Computed values

Task: estimate the harmonic transition-state theory on rev-vdW-DF2 result for the reaction Al(acac)(CH3)2* → Al(CH3)2* + acac* on Ru(10-15) (acac: acetylacetonate) (remark: this method missed its lab check on barriers; only an estimate, as no saddle converged; further bonds break past the saddle).
Answer: log10 of the forward rate constant in s⁻¹ (200 °C) 11.7, log10 of the forward rate constant in s⁻¹ (300 °C) 12.1, log10 of the forward rate constant in s⁻¹ (400 °C) 12.4, log10 of the backward rate constant in s⁻¹ (300 °C, per site at unit coverages) 9.1 and log10 of the reaction probability per collision from the gas (300 °C) 0.0

Q: What does harmonic transition-state theory on optB88-vdW//rev-vdW-DF2 give for the MoCl5 + Al → MoCl4 + AlCl reaction with all species adsorbed on Mo(110) (remark: the same calculation in rev-vdW-DF2 missed its lab check on barriers; close to its periodic image, so may depend on the cell's size; only an estimate, as no saddle converged; further bonds break past the saddle)?
A: The log10 of the forward rate constant in s⁻¹ (200 °C, per site at unit coverages) is 8.9, the log10 of the forward rate constant in s⁻¹ (300 °C, per site at unit coverages) is 9.6, the log10 of the forward rate constant in s⁻¹ (400 °C, per site at unit coverages) is 10.0 and the log10 of the backward rate constant in s⁻¹ (300 °C, per site at unit coverages) is -1.0.